- BaCaSiO₃CN₂ (space group #9): r2SCAN meta-GGA net magnetic moment μ 0.0 μB per atom
- VTi₃B₄CO (space group #160): r2SCAN meta-GGA formation energy per atom -1.3 eV atom⁻¹
- La4O4Se2S (space group Amm2): r2SCAN meta-GGA elastic shear modulus 36 GPa, Young's modulus 95 GPa
- In₂Pd₅Li₂ (space group #123), spin-orbit: if heavy: r2SCAN meta-GGA electrical resistivity of a square nanowire 8 nm wide at 300 K (r2SCAN, with any SOC correction) 23.0 μΩ cm
- Cs7Rb2AuO (space group Cmcm), wavelength: 633, thickness: 10: r2SCAN meta-GGA polarised reflectance contrast ΔR at 633 nm 20 points, average C_abs/V of a small sphere in water (λ = 400–700 nm) 14.6 μm² per μm³, average C_abs/V of a small sphere in water (λ = 700–1350 nm) 42.9 μm² per μm³, ⟨ε_2^inter⟩ (λ = 800–2500 nm) 5.1
- Zn₅Hg₃Se₈ (space group #81): HSE06 hybrid DFT calculated E_gap 1.3 eV
- InGaN2 (space group I-42d), temperature: 300: Boltzmann equation in r2SCAN+rVV10 average lattice thermal conductivity at 300 K (r2SCAN+rVV10) 64.5 W m-1 K-1, smallest eigenvalue of the κ_L tensor at 300 K (r2SCAN-BTE) 61.74 W m-1 K-1, max/min LTC anisotropy at 300 K (DFT-r2SCAN + BTE) 1.07, mean relative phonon linewidth at 300 K (BTE, r2SCAN) 0.26 %, off-diagonal share of the lattice thermal conductivity at 300 K from r2SCAN Boltzmann transport 0.48 %
- V₂HfO₆ (space group #12): r2SCAN+U mass per unit volume 5.10 g/cm3, energy relative to competing phases 57 meV atom⁻¹
- Cu₃NaO₂ (space group #166): r2SCAN+U calculated E_gap 1.7 eV
- Sn₂Fe₄PbSr₄Ba₄O₁₆Cl₆ (space group #115): r2SCAN+U mass per unit volume 5.24 g/cm3, energy relative to competing phases 51 meV atom⁻¹
- Zn₂MgAs₂ (space group #164): HSE06 hybrid DFT calculated direct gap E_g^dir 1.57 eV
- Sn₃Ge (space group #81): r2SCAN meta-GGA atomic volume 33 Å3/atom
- K4Sr28Sn11Bi28 (space group P23): r2SCAN+rVV10 atomic volume 39 Å3/atom
- W3Be4C5 (space group P-6m2): r2SCAN meta-GGA visible light transmittance of a film 10 nm thick 35 %, plasmonic quality factor −ε_1/ε_2 at 633 nm 0.00, R at 633 nm 40 %, polarised reflectance contrast ΔR at 633 nm 6 points
- CuSeCl5 (space group C2), temperature: 300, bands: hse06, carriers: electrons, doping: 19: strained cells' stresses (r2SCAN+U+rVV10) longitudinal elastic modulus (AMSET input) 33 GPa
- AgP₃Se₆ (space group #5): Boltzmann transport with scattering in proportion to the density of states (r2SCAN's bands fitted to HSE06's, with spin-orbit coupling) S (n-type, 10²¹ cm⁻³, 600 K, 1/τ ∝ DOS) -13 μV K⁻¹, Seebeck coefficient at 600 K and a hole concentration of 10²¹ cm⁻³ with a scattering rate proportional to the density of states -8 μV K⁻¹
- TiLiO₂ (space group #59): r2SCAN meta-GGA formation energy per atom -2.8 eV atom⁻¹
- β-As₂Te₃, non-spin-polarized: rev-vdW-DF2 formation energy per atom 0.0 eV atom⁻¹ [observed: As2Te3 (C2/m): formation enthalpy -37.656 kJ/mol, or -0.078056 eV/atom (298.15 K)]
- LiSr9Zn4Sb9 (space group Pmc21), no spin: r2SCAN+rVV10 atomic volume 30 Å3/atom
- Na₂Sb₅O₁₂ (space group #146): r2SCAN meta-GGA polarised reflectance contrast ΔR at 555 nm 1 points
- CuAgBaGeTe₄ (space group #144): r2SCAN meta-GGA formation energy per atom -0.6 eV atom⁻¹
- W₂Ta (space group #123): r2SCAN meta-GGA formation energy per atom -0.1 eV atom⁻¹
- W₄Ta₅B₂ (151) (space group #65): r2SCAN meta-GGA work function Φ 4.1 eV
- ScSbSe (space group P4/nmm), (110) surface: r2SCAN meta-GGA work function Φ 3.9 eV